DFT results

According to r²SCAN+U+rVV10, MnMoCl6 in P1, No. 1 has a ρ of 3.08 g/cm³ and an energy above the lowest-energy combination of other phases of 4 meV per atom. According to r²SCAN, Mn4SnSb3 in P63/mmc, No. 194 has a largest site-resolved magnetic moment of 3.89 μB, a magnetisation μ_0M of 0.98 T, an unsigned degree of spin polarisation at E_F of 14 % and an energy advantage of parallel spin alignment over the best alternative arrangement of 86 meV per magnetic atom. At the r²SCAN level, Li3Sc5Pt4Si4 in P-43m, No. 215 shows a formation enthalpy of -0.87 eV atom⁻¹. According to r²SCAN, NaCuFe2Te4 in Cm, No. 8 has a formation enthalpy of -0.28 eV atom⁻¹. According to r²SCAN, lithium magnesium nitride (LiMgN) in I-4, No. 82 has a net magnetization of 0.00 μB per atom. At the r²SCAN level, Cs2BiClF4 in Amm2, No. 38 shows an atomic volume of 23.6 Å³/atom. At the r²SCAN level, MgTaFe4 in F-43m, No. 216 shows a ρ of 8.91 g/cm³, an energy above the lowest-energy combination of other phases of 68 meV per atom, a cohesive energy per atom of 4.70 eV atom⁻¹ and a density of states at the Fermi level of 0.39 per eV per atom. According to r²SCAN+rVV10, Ca2Cu2ThSe5 in C2/m, No. 12 has a net magnetization of 0.00 μB per atom. At the r²SCAN level, PtSbAs in P213, No. 198 shows an incompressibility of 133 GPa. At the r²SCAN level, LaNiAm2O6 in P2/m, No. 10 shows a largest site-resolved magnetic moment of 5.07 μB, a magnetisation μ_0M of 0.95 T, an unsigned degree of spin polarisation at E_F of 100 % and an energy advantage of parallel spin alignment over the best alternative arrangement of 25 meV per magnetic atom. According to PBE, holmium orthotantalate (HoTaO4) in P2/c, No. 13 (remark: 4f moments left out) has a net magnetization of 0.00 μB per atom. According to PBE, zinc pyrosulfate (ZnS2O7) in C2, No. 5 has a theoretical smallest valence-to-conduction band separation at the same k-point of 4.35 eV. According to r²SCAN, GdRu4Ge4Sb2 in I-42m, No. 121 has an atomic volume of 18.6 Å³/atom. According to a learned potential, quasi-harmonic to first order, on a structure that the potential relaxed and DFT didn't, ZrTa6B4C5 in R-3m has an average linear thermal expansion coefficient at 300 K (machine-learning potential) of 5.3 ×10⁻⁶ K⁻¹, a linear thermal expansivity α averaged over 300–1000 K with a machine-learned force field of 6.5 ×10⁻⁶ K⁻¹, a MLIP-predicted mode-averaged Gruneisen parameter at T = 300 K of 1.79, a thermal pressure coefficient at 300 K from a machine-learning potential of 4.94 MPa/K, a MLIP-predicted coefficient of thermal expansion α_a at 300 K of 5.2 ×10⁻⁶ K⁻¹ and a b-axis CTE at 300 K (ML potential) of 5.2 ×10⁻⁶ K⁻¹. According to PET-MAD corrected by r²SCAN, Hf2O(PO4)2 in C2/m (temperature: 1200) has a mean linear thermal expansion coefficient from 300 to 1200 K by molecular dynamics with a DFT-corrected potential of 2.8 ×10⁻⁶ K⁻¹, a thermal expansion anisotropy (max − min over the cell axes) from 300 K to 1200 K in MD with a DFT-corrected potential of 13.6 ×10⁻⁶ K⁻¹ and a magnitude of the mean linear thermal expansion coefficient from 300 to 1200 K of 2.8 ×10⁻⁶ K⁻¹. According to a learned potential, on a structure that the potential relaxed and DFT didn't, Cs2BeCrCl6 in P21/m, No. 11 has a MLIP-relaxed volume (no DFT relaxation) of 28.96 Å³/atom, a MLFF formation energy E_form of the MLFF-optimised structure without DFT re-optimisation of -1.916 eV atom⁻¹ and a ΔE_MLIP vs. competing phases (MLIP-relaxed, not DFT-relaxed) of 11 meV per atom. According to PBEsol+DMFT at 600 K, paramagnetic, KLiNi2O4 in P21/c, No. 14 (double counting: following, kelvin: 600) has a maximum persistent local magnetic moment along one axis in the paramagnetic state (DMFT) of 1.0 μB and a largest instantaneous local magnetic moment along one axis from DMFT of 1.38 μB. At the r²SCAN level, KAlTiO4 in P-3, No. 147 shows a ρ of 2.74 g/cm³, an energy above the lowest-energy combination of other phases of 23 meV per atom and a cohesive energy per atom of 5.96 eV atom⁻¹. According to r²SCAN, TaV4Mn5 in I4/mmm has a largest site-resolved magnetic moment of 2.79 μB, a magnetisation μ_0M of 0.16 T and an unsigned degree of spin polarisation at E_F of 19 %. At the PBE level, gadolinium orthoborate (GdBO3) in P212121, No. 19 shows a ρ of 6.64 g/cm³, an energy above the lowest-energy combination of other phases of 84 meV per atom and a cohesive energy per atom of 6.84 eV atom⁻¹. According to r²SCAN, SrNiPd4Ge3 in Cmcm, No. 63 has a theoretical band-gap energy of 0.00 eV. According to r²SCAN, Ta2WRu in Fm-3m has an atomic volume of 16.2 Å³/atom. At the r²SCAN+rVV10 level, TlGdS2 in R-3m shows a ρ of 6.72 g/cm³, an energy above the lowest-energy combination of other phases of -42 meV per atom and a cohesive energy per atom of 4.89 eV atom⁻¹. According to r²SCAN, Li2Mg4Ni9P3 in R-3m has a ρ of 5.50 g/cm³, an energy above the lowest-energy combination of other phases of 14 meV per atom, a cohesive energy per atom of 3.92 eV atom⁻¹ and a density of states at the Fermi level of 0.50 per eV per atom.